Calculated properties

NaLiBa₂Nb₄O₁₂ (I4/mmm), at 9 GPa / r²SCAN (remark: doubtful: two programs disagree under PBEsol) / shortest distance from Li to its first shell of neighbours: 2.431 Å / longest distance from Li to its first shell of neighbours: 2.946 Å